DFT results

cubic silver oxide (space group Pn$\bar{3}$m, no. 224), fluorine dopant on an oxygen site, 1 in 8; r²SCAN (remark: doubtful); substitution energy: -0.30 eV
cubic Fe$_2$Hf (space group Fd$\bar{3}$m, no. 227), vanadium dopant on a hafnium site, 1 in 8; GGA-PBEsol (remark: doubtful); substitution energy: 1.08 eV
trigonal PdTiGe (space group P31m, no. 157), aluminum dopant on a germanium site (next to 3 Pd and 6 Ti), 1 in 9; PET-OMat-S (machine-learned potential); substitution energy: 0.48 eV
cubic Na$_3$AsSe$_3$ (space group P2$_1$3, no. 198), phosphorus dopant on an arsenic site, 1 in 4; PET-OMat-S (machine-learned potential); substitution energy: 0.11 eV
L10 PtNi (space group P4/mmm, no. 123), palladium dopant on a platinum site, 1 in 16; GGA-PBEsol; substitution energy: 0.21 eV
monoclinic SnGe$_3$SSe$_3$ (space group Pm, no. 6), arsenic dopant on a selenium site (next to 2 Ge and 1 Sn), 1 in 12; rVV10; substitution energy: 1.36 eV
monoclinic Al$_2$Ga$_3$P$_3$As$_2$ (space group Cm, no. 8), silicon dopant on an arsenic site (next to 3 Al and 1 Ga), 1 in 6; RPBE+D3 (remark: doubtful: it includes the strain energy of another functional's geometry); substitution energy: 2.00 eV
trigonal ordered WS$_{1.25}$Se$_{0.75}$ (space group P3m1, no. 156), chlorine dopant on a sulfur site (site 4 of 5), 1 in 15; LDA (remark: doubtful: it includes the strain energy of another functional's geometry); substitution energy: 1.42 eV
trigonal InTaS$_2$ (space group P3m1, no. 156), phosphorus dopant on a sulfur site, 1 in 18; GGA-PBE (remark: doubtful: it includes the strain energy of another functional's geometry); substitution energy: 1.54 eV
half-Heusler CoMnSb (space group F$\bar{4}$3m, no. 216), silver dopant on a cobalt site, 1 in 8; GGA-PBEsol (remark: doubtful: it includes the strain energy of another functional's geometry); substitution energy: 1.23 eV
trigonal Pb$_3$GeSi$_3$C$_5$ (space group P3m1, no. 156), antimony dopant on a lead site (site 1 of 3), 1 in 9; SevenNet-l3i5 (machine-learned potential); substitution energy: -1.42 eV
rhombohedral InB$_3$P$_2$Sb$_2$ (space group R3m, no. 160), tin dopant on an indium site, 1 in 4; PW91 (remark: doubtful: it includes the strain energy of another functional's geometry); substitution energy: 0.77 eV
rhombohedral SnCdSb$_2$ (space group R3m, no. 160), indium dopant on a cadmium site, 1 in 7; GGA-PBEsol; substitution energy: -0.18 eV
ZrSnSe4 (space group P2/m), Bi substituting for Sn, 1 in 4; MACE-MPA-0 (machine-learned potential) (remark: doubtful: it includes the strain energy of another functional's geometry); substitution energy: 0.32 eV
hexagonal LaAuO$_2$ (space group P6$_3$/mmc, no. 194), magnesium dopant on a lanthanum site, 1 in 8; GGA-PBEsol; substitution energy: 4.76 eV
trigonal tellurium (space group P3$_1$21, no. 152), substitutional iodine impurity, 1 in 27; GGA-PBEsol (remark: doubtful: it includes the strain energy of another functional's geometry); substitution energy: -0.31 eV
tetragonal AlMg$_2$N$_2$I (space group I$\bar{4}$m2, no. 119), gallium dopant on a magnesium site (4-fold site), 1 in 10; LDA (remark: doubtful: it includes the strain energy of another functional's geometry); substitution energy: 2.23 eV
calcite-type gallium borate, cadmium dopant on a boron site, 1 in 8; r²SCAN; substitution energy: 8.60 eV
triclinic In$_3$As$_2$Sb (space group P1, no. 1), zinc dopant on an indium site (site 4 of 6), 1 in 12; GGA-PBEsol; substitution energy: 0.34 eV
trigonal Al$_2$Ti$_4$CN (space group P$\bar{3}$m1, no. 164), gallium dopant on an aluminum site, 1 in 8; GGA-PBE; substitution energy: -0.15 eV
Mo2SSe3 (space group P3m1), Bi substituting for Mo (next to 6 Se), 1 in 8; LDA (remark: doubtful: it includes the strain energy of another functional's geometry); substitution energy: 5.72 eV
trigonal SnTiS$_4$ (space group P$\bar{3}$m1, no. 164), bromine dopant on a sulfur site (next to 3 Ti), under -1.2% of biaxial strain in the (0001) plane, 1 in 16; GGA-PBE (remark: doubtful: it includes the strain energy of another functional's geometry); substitution energy: -0.35 eV
bcc niobium, substitutional titanium impurity, 1 in 32; PET-OMAD-S (machine-learned potential); substitution energy: 0.11 eV
rhombohedral ordered Ta$_{0.5}$Nb$_{0.5}$C (space group R$\bar{3}$m, no. 166), oxygen dopant on a carbon site, 1 in 14; MACE-MPA-0 (machine-learned potential); substitution energy: -2.35 eV
rhombohedral ZnPbS$_2$ (space group R3m, no. 160), fluorine dopant on a sulfur site (3-fold site), 1 in 14; SevenNet-l3i5 (machine-learned potential) (remark: doubtful: it includes the strain energy of another functional's geometry); substitution energy: -1.52 eV
rhombohedral In$_2$TeP (space group R$\bar{3}$m, no. 166), chlorine dopant on a phosphorus site, 1 in 7; r²SCAN; substitution energy: -1.11 eV
Sc5AlN6 (space group P2/m), O substituting for N (site 2 of 4), 1 in 12; r²SCAN; substitution energy: -2.84 eV
YScInN3 (space group P3m1), Zr substituting for Sc, 1 in 4; GGA-PBEsol; substitution energy: 0.20 eV
rhombohedral ordered Ge$_{0.1}$Si$_{0.9}$ (space group R3m, no. 160), arsenic dopant on a silicon site (site 5 of 9), 1 in 36; WC (remark: doubtful: it includes the strain energy of another functional's geometry); substitution energy: 0.35 eV
tetragonal hafnium silicon selenide (space group P4/nmm, no. 129), bromine dopant on a selenium site, under -1% of biaxial strain in the (001) plane, 1 in 16; AM05 (remark: doubtful: it includes the strain energy of another functional's geometry); substitution energy: 0.76 eV
cubic NbTl$_3$Se$_4$ (space group I$\bar{4}$3m, no. 217), molybdenum dopant on a niobium site, 1 in 4; GGA-PBE; substitution energy: 1.89 eV
monoclinic SnSi$_2$O$_6$ (space group C2, no. 5), indium dopant on a tin site, 1 in 4; GGA-PBEsol; substitution energy: 2.39 eV